First-principles data

Compound  Space group  Method  Result
orthorhombic Ga₄Pt₄La₃  No. 71  r2SCAN  plasma frequency ωp 3.61 eV; Fermi velocity vF (rms) 4.68 ×10⁵ m/s; interconnect figure of merit ρλ 18.9 ×10⁻¹⁶ Ω m²; lowest free-carrier plasma energy 3.16 eV; largest intraband plasma frequency 4.10 eV; ρλ product along the best axis 14.8 ×10⁻¹⁶ Ω m²
orthorhombic Ga₃Cu₂La₂  No. 63  r2SCAN  plasma frequency ωp 2.67 eV; Fermi velocity vF (rms) 2.68 ×10⁵ m/s; interconnect figure of merit ρλ 20.8 ×10⁻¹⁶ Ω m²; lowest free-carrier plasma energy 2.50 eV; largest intraband plasma frequency 2.78 eV; ρλ product along the best axis 20.1 ×10⁻¹⁶ Ω m²
trigonal Au₂PuCsSb₂  No. 164  r2SCAN+rVV10  plasma frequency ωp 0.34 eV; Fermi velocity vF (rms) 1.80 ×10⁵ m/s; interconnect figure of merit ρλ 861 ×10⁻¹⁶ Ω m²; lowest free-carrier plasma energy 0.16 eV; largest intraband plasma frequency 0.40 eV; ρλ product along the best axis 634 ×10⁻¹⁶ Ω m²
orthorhombic WV₃  No. 63  r2SCAN  plasma frequency ωp 4.79 eV; Fermi velocity vF (rms) 3.38 ×10⁵ m/s; interconnect figure of merit ρλ 7.89 ×10⁻¹⁶ Ω m²; lowest free-carrier plasma energy 3.36 eV; largest intraband plasma frequency 6.15 eV; ρλ product along the best axis 4.96 ×10⁻¹⁶ Ω m²
tetragonal Ir₄VMg₃  No. 123  r2SCAN  plasma frequency ωp 4.81 eV; Fermi velocity vF (rms) 6.92 ×10⁵ m/s; interconnect figure of merit ρλ 16.0 ×10⁻¹⁶ Ω m²; lowest free-carrier plasma energy 4.49 eV; largest intraband plasma frequency 5.41 eV; ρλ product along the best axis 12.1 ×10⁻¹⁶ Ω m²
cubic InZrRh₂  No. 225  r2SCAN  plasma frequency ωp 4.38 eV; Fermi velocity vF (rms) 4.21 ×10⁵ m/s; interconnect figure of merit ρλ 11.6 ×10⁻¹⁶ Ω m²; charge-current spin polarization Pj 23 %
hexagonal CuTmSi  No. 194  r2SCAN  plasma frequency ωp 2.99 eV; Fermi velocity vF (rms) 4.08 ×10⁵ m/s; interconnect figure of merit ρλ 27.5 ×10⁻¹⁶ Ω m²; lowest free-carrier plasma energy 1.98 eV; largest intraband plasma frequency 3.39 eV; ρλ product along the best axis 21.6 ×10⁻¹⁶ Ω m²
LaRuIrGe2  I-4m2  r2SCAN  plasma frequency ωp 4.14 eV; Fermi velocity vF (rms) 5.03 ×10⁵ m/s; interconnect figure of merit ρλ 16.2 ×10⁻¹⁶ Ω m²; lowest free-carrier plasma energy 3.18 eV; largest intraband plasma frequency 5.57 eV; ρλ product along the best axis 9.32 ×10⁻¹⁶ Ω m²
MgMnRu2  P4/mmm  r2SCAN  plasma frequency ωp 5.11 eV; Fermi velocity vF (rms) 5.40 ×10⁵ m/s; interconnect figure of merit ρλ 11.4 ×10⁻¹⁶ Ω m²; lowest free-carrier plasma energy 3.05 eV; largest intraband plasma frequency 5.87 eV; ρλ product along the best axis 8.80 ×10⁻¹⁶ Ω m²
orthorhombic Mo₂WNbB₄  No. 38  r2SCAN  plasma frequency ωp 5.46 eV; Fermi velocity vF (rms) 5.70 ×10⁵ m/s; interconnect figure of merit ρλ 10.3 ×10⁻¹⁶ Ω m²; lowest free-carrier plasma energy 5.40 eV; largest intraband plasma frequency 5.57 eV; ρλ product along the best axis 9.34 ×10⁻¹⁶ Ω m²
cubic CrMo₂Nb  No. 216  r2SCAN  plasma frequency ωp 5.70 eV; Fermi velocity vF (rms) 6.62 ×10⁵ m/s; interconnect figure of merit ρλ 10.8 ×10⁻¹⁶ Ω m²; charge-current spin polarization Pj -59 %
cubic AlRhRuZr  No. 216  r2SCAN  plasma frequency ωp 0.89 eV; Fermi velocity vF (rms) 3.32 ×10⁵ m/s; interconnect figure of merit ρλ 225 ×10⁻¹⁶ Ω m²